Computed values

compound & symmetry & system & theory & remark & substitution energy [eV] \\
\hline
Nb3Mn2Ru & P4/mmm & W substituting for Nb (next to 8 Mn and 6 Nb), 1 in 12 & PET-OMAD-S (machine-learned potential) & - & 0.55 \\
Hf$_4$CN & Cmmm & tantalum substitutional on hafnium (next to 2 C and 1 N), 1 in 16 & PET-OMat-S (machine-learned potential) & - & 0.15 \\
cubic antiperovskite Ca$_3$SiO & - & arsenic substitutional on silicon, 1 in 7 & BEEF-vdW & doubtful: it includes the strain energy of another functional's geometry & -1.01 \\
MoP & P3m1 & Al substituting for Mo, 1 in 18 & hybrid DFT (HSE06) & doubtful: it includes the strain energy of another functional's geometry & 2.54 \\
bixbyite Sc$_2$O$_3$ & - & bromine substitutional on oxygen, 1 in 24 & hybrid DFT (HSE06) & - & 6.78 \\
AgNiCo$_2$ & P4/mmm & iron substitutional on nickel, 1 in 8 & DFT (r2SCAN) & - & -0.30 \\
Mo$_2$CSi & P-6m2 & vanadium substitutional on molybdenum, 1 in 18 & vdW-DF3-opt2 & doubtful: it includes the strain energy of another functional's geometry & -0.22 \\
Rh$_3$V & Pm-3m & tungsten substitutional on vanadium, 1 in 8 & N12 & doubtful: it includes the strain energy of another functional's geometry & 0.40 \\
Sn$_3$Cu$_4$AuLa$_2$ & C222 & iron substitutional on copper (site 1 of 3), 1 in 12 & PET-OMat-S (machine-learned potential) & - & 0.78 \\
Ni & Fm-3m & hafnium on a lattice site, 1 in 27 & OFR2 & doubtful: it includes the strain energy of another functional's geometry & -1.10 \\
ordered Sn$_{0.75}$Ge$_{0.25}$S$_{0.25}$Se$_{1.75}$ & P3m1 & tellurium substitutional on selenium (site 7 of 7), 1 in 28 & rMS-RPBEl & doubtful: it includes the strain energy of another functional's geometry & 0.50 \\
CuLa$_2$O$_4$ & Cmce & potassium substitutional on lanthanum, 1 in 8 & DFT-LDA & doubtful: it includes the strain energy of another functional's geometry & 4.96 \\